Simulation summary

## Si2CN4 (space group Aea2), interstitial manganese atom (Mn_i)
DFT (r2SCAN) results
Bader charge on Mn for defect charge state q = +2: 1.45 e
Bader charge on Mn for defect charge state q = +1: 1.31 e
Bader charge on Mn for defect charge state q = 0: 1.19 e
Bader charge on Mn for defect charge state q = -1: 1.14 e
Bader charge on Mn for defect charge state q = -2: 1.19 e

## cuprite (Cu2O), interstitial manganese atom (Mn_i)
DFT (r2SCAN) results
Bader charge on Mn for defect charge state q = +2: 1.33 e